HISS run on Ge6Si5C (Pm), neutral Si vacancy (site 1 of 5), 72-atom supercell (remark: doubtful: a label or description may not fit the structure that was computed) finished: D(E) averaged from about 0.4 eV below to about 0.4 eV above EF = 0.071 states/eV per atom
LDA run on GaAg2CaS4 (I-42m), Te atom occupying a S lattice site, substitution level 1/16 finished: D(E) averaged from about 0.4 eV below to about 0.4 eV above EF = 0.227 states/eV per atom